{"compound": "C_O-F complex near the a-SiO2/a-InGaZnO4 interface", "system": "1.7 Å into the a-InGaZnO4 from interface 1", "method": "hybrid DFT (HSE06)", "remark": "one site in one model; a metastable level; the glass itself may hold the carrier; includes a wider rearrangement of the stack; this method missed its lab check", "transition level above valence band of amorphous InGaZnO4 (+2/+1) [eV]": 1.98}
{"compound": "N_O-H complex near the a-Al2O3/a-InGaZnO4 interface", "system": "0.6 Å into the a-InGaZnO4 from interface 2", "method": "TASK", "remark": "one site in one model; a metastable level in HSE06; the glass itself may hold the carrier; the passivant doesn't stay bonded at the defect; the same calculation in HSE06 missed its lab check", "transition level above valence band of amorphous InGaZnO4 (+2/+1) [eV]": 0.55, "transition level above valence band of amorphous InGaZnO4 (+1/0) [eV]": 0.02}
{"compound": "In_Hf near the a-HfO2/a-InGaZnO4 interface", "system": "site in the amorphous HfO2 film, 1.5 Å off interface 1, CN = 6 (O)", "method": "DFT (r2SCAN)", "remark": "one site in one model; includes a wider rearrangement of the stack; involves a charge at which the stack's own anions bond to each other; not converged with the cell's size; the same calculation in HSE06 missed its lab check", "transition level above valence band of amorphous InGaZnO4 (+1/-1) [eV]": 0.75}